First-principles data

We ran r²SCAN with the gap of G0W0 from r²SCAN, with independent particles on tetragonal Mg5Ag2Sb4 (I-4) (gap: G0W0, wavelength: 365, period: 100, width: 30, height: 150) and found that its thin-film refractive index (n) at λ = 365 nm is 4.42 and its extinction coefficient k of the film at 365 nm is 1.92.
We ran r2SCAN meta-GGA on rhombohedral Li10Au3Ge3Te2 (0001) (R3m) and found that its surface energy γ is 0.2 J/m^2.
We ran HSE06+D3 on tetragonal Ag2CdGeTe4 (I-4) and found that its theoretical minimum direct band gap is 0.96 eV, its crystal density is 6.17 g/cm³ and its formation energy with respect to competing phases is 27 meV per atom.
When Mg2Ti5N7 (C2/m) is calculated with r2SCAN meta-GGA, the incompressibility is 256 GPa.
When monoclinic NF3·HF (Cm) is calculated with r²SCAN+rVV10, the crystal density is 2.11 g/cm³, the formation energy with respect to competing phases is 55 meV per atom and the crystal binding energy relative to isolated atoms is 2.67 eV atom⁻¹.
When cubic AcAs (Fm-3m) is calculated with r²SCANh, the theoretical minimum direct band gap is 0.95 eV, the theoretical SOC-corrected band gap is 0.56 eV and the crystal density is 7.50 g/cm³.
We ran r²SCAN with independent particles and G0W0's gap, where absorption reaches 1 per μm on Hf8O15 (Imm2) (remark: by direct transitions alone, 0.04 eV above the indirect gap) and found that its E(α = 1 μm⁻¹) is 2.80 eV.
When HgTe5 (P3221) is calculated with r2SCAN meta-GGA, the average volume per atom is 35 Å3/atom.